[r2SCAN+rVV10] bare TiN(100), reaction Rh(acac)3 → Rh(acac)2* + acac* (Rh(acac)3 = tris(acetylacetonato)rhodium), 1.78 nm² cell: Rh-O distance at the transition state (a bond that the reaction breaks, shorter of two) = 2.56 Å, Rh-O distance at the transition state (a bond that the reaction breaks, longer of two) = 3.68 Å, lower bound on the transition state's imaginary frequency = 28 cm-1, zero-point correction to the transition-state energy (relative to the separated reactants) = -0.11 eV